First-principles data

vanadium monosulfide [P-6m2] by PBEsol => density of electronic states g(E) within roughly 0.2 eV on either side of the Fermi level 0.717 states/eV per atom, mean carrier speed at the Fermi energy 3.629 10⁵ m/s, Drude ħω_p (rms average over x, y and z) 4.726 eV, in-plane Drude plasma frequency 4.274 eV, c-axis unscreened plasma energy 5.519 eV, product of resistivity and electron mean free path, averaged over directions 9.061 10⁻¹⁶ Ω m²
Mg3Sc3Zn2Al [P-62m], at the lattice parameters of Mg3Y3Zn2Al by AM05 (remark: doubtful: it relaxed to a cell whose proportions differ from the given one's by over 8%) => density of electronic states g(E) within roughly 0.2 eV on either side of the Fermi level 0.780 states/eV per atom
Lu4CS2 [Cmmm] by r2SCAN+SOC => density of electronic states g(E) within roughly 0.2 eV on either side of the Fermi level 0.364 states/eV per atom
Pd2AgZn [P4/mmm] by WC => density of electronic states g(E) within roughly 0.2 eV on either side of the Fermi level 0.249 states/eV per atom, mean carrier speed at the Fermi energy 9.146 10⁵ m/s
IrRu3 [Cmmm] by vdW-DF3-opt2 => density of electronic states g(E) within roughly 0.2 eV on either side of the Fermi level 0.944 states/eV per atom, mean carrier speed at the Fermi energy 6.481 10⁵ m/s
TaMoAs2 [Imm2], (100) plane strained biaxially by +2% by r2SCAN => density of electronic states g(E) within roughly 0.2 eV on either side of the Fermi level 0.359 states/eV per atom, mean carrier speed at the Fermi energy 4.607 10⁵ m/s, Drude ħω_p (rms average over x, y and z) 3.542 eV, product of resistivity and electron mean free path, averaged over directions 19.38 10⁻¹⁶ Ω m², strain energy 12.99 meV per atom, average of the two in-plane principal stresses (tension taken as positive) 6.097 GPa
ReRh2 [Cmcm], +1% biaxial strain in the (010) plane by PBEsol => density of electronic states g(E) within roughly 0.2 eV on either side of the Fermi level 0.647 states/eV per atom, strain energy 5.785 meV per atom, average of the two in-plane principal stresses (tension taken as positive) 6.567 GPa
tantalum diselenide [R-3m], +3% biaxial strain in (0001), no Poisson relaxation by r2SCAN+D3(BJ) => density of electronic states g(E) within roughly 0.2 eV on either side of the Fermi level 0.627 states/eV per atom, mean carrier speed at the Fermi energy 4.483 10⁵ m/s, strain energy 19.73 meV per atom, average of the two in-plane principal stresses (tension taken as positive) 4.381 GPa
CsIn5Bi2 [P3m1] by TASK (remark: doubtful) => density of electronic states g(E) within roughly 0.2 eV on either side of the Fermi level 0.438 states/eV per atom
Pd5AuCu2 [I4/mmm] by r2SCAN+SOC => density of electronic states g(E) within roughly 0.2 eV on either side of the Fermi level 0.829 states/eV per atom
Rh3Al2In [P4/mmm] by HSE06 => density of electronic states g(E) within roughly 0.2 eV on either side of the Fermi level 0.235 states/eV per atom
Sc3MgGa2 [P4/mmm] by r2SCAN => density of electronic states g(E) within roughly 0.2 eV on either side of the Fermi level 0.583 states/eV per atom
PbGe2Si2 [Imm2] by r2SCAN => density of electronic states g(E) within roughly 0.2 eV on either side of the Fermi level 0.039 states/eV per atom
LaTiSi [P4/nmm] by r2SCAN => density of electronic states g(E) within roughly 0.2 eV on either side of the Fermi level 1.202 states/eV per atom, Drude ħω_p (rms average over x, y and z) 2.983 eV, in-plane Drude plasma frequency 2.924 eV, c-axis unscreened plasma energy 3.099 eV, product of resistivity and electron mean free path, averaged over directions 14.44 10⁻¹⁶ Ω m², in-plane ρλ product 14.19 10⁻¹⁶ Ω m²
hcp aluminum [P6_3/mmc], uniaxial strain ε = +1.6% along [0001] by HISS (remark: doubtful: the k-mesh, or the interpolation on it, may be too coarse) => density of electronic states g(E) within roughly 0.2 eV on either side of the Fermi level 0.362 states/eV per atom
zirconium monogermanide [Fm-3m] by MS-B86bl => density of electronic states g(E) within roughly 0.2 eV on either side of the Fermi level 0.242 states/eV per atom, mean carrier speed at the Fermi energy 4.721 10⁵ m/s
Zr2CN [Pmma] by PBEsol => density of electronic states g(E) within roughly 0.2 eV on either side of the Fermi level 0.381 states/eV per atom
Ba2Ni2SnSbGe4 [Amm2], at the lattice parameters of Ba2Pt2SnSbGe4 by r2SCAN+rVV10 => density of electronic states g(E) within roughly 0.2 eV on either side of the Fermi level 0.379 states/eV per atom
MnGaO3 [P63/mmc] by PBEsol+SOC => density of electronic states g(E) within roughly 0.2 eV on either side of the Fermi level 0.253 states/eV per atom, largest on-site spin moment 3.760 Bohr magnetons, maximum absolute m_orb over all atomic sites 0.016 Bohr magnetons
CuAg2SnSe4 [I-4] by LDA => density of electronic states g(E) within roughly 0.2 eV on either side of the Fermi level 0.553 states/eV per atom
Zn3Al [C2/m], (010) plane strained biaxially by +2% by r2SCAN+D4 => density of electronic states g(E) within roughly 0.2 eV on either side of the Fermi level 0.283 states/eV per atom
Ti2Ru [Cmcm] by optB88-vdW => density of electronic states g(E) within roughly 0.2 eV on either side of the Fermi level 0.819 states/eV per atom
BaPdGa3 [I4mm] by TM => density of electronic states g(E) within roughly 0.2 eV on either side of the Fermi level 0.467 states/eV per atom
Ti3InZn2 [P4/mmm] by LDA => density of electronic states g(E) within roughly 0.2 eV on either side of the Fermi level 1.003 states/eV per atom
SrCuSn2Si [I4mm], at the lattice parameters of SrPtSn2Si by HSE06 => density of electronic states g(E) within roughly 0.2 eV on either side of the Fermi level 0.206 states/eV per atom
Y3NiLi2Al3 [P-62m] by r2SCAN+rVV10 => density of electronic states g(E) within roughly 0.2 eV on either side of the Fermi level 0.501 states/eV per atom, spin polarization P close to the Fermi level -23.21 %, largest on-site spin moment 0.224 Bohr magnetons
Y2AgGe [Amm2], at the lattice parameters of Y2AgSi by SCAN => density of electronic states g(E) within roughly 0.2 eV on either side of the Fermi level 0.571 states/eV per atom, mean carrier speed at the Fermi energy 3.001 10⁵ m/s
Pd2AgSn2 [P-3m1] by HSE06 => density of electronic states g(E) within roughly 0.2 eV on either side of the Fermi level 0.249 states/eV per atom
Fe5Sn [P-3m1] by SOGGA11 => density of electronic states g(E) within roughly 0.2 eV on either side of the Fermi level 0.845 states/eV per atom, spin polarization P close to the Fermi level -29.90 %, largest on-site spin moment 2.492 Bohr magnetons
SnSi2 [Imma] by revTPSS => density of electronic states g(E) within roughly 0.2 eV on either side of the Fermi level 0.117 states/eV per atom
AlB3P4 [R3m] by PBEsol => density of electronic states g(E) within roughly 0.2 eV on either side of the Fermi level 0.124 states/eV per atom, modulus of rigidity (Hill average) 74.80 GPa, E_VRH 187.0 GPa, elastic constant C11 221.0 GPa, elastic constant C12 28.87 GPa, elastic constant C13 86.02 GPa
HfPd [P4/nmm] by PBEsol => density of electronic states g(E) within roughly 0.2 eV on either side of the Fermi level 0.820 states/eV per atom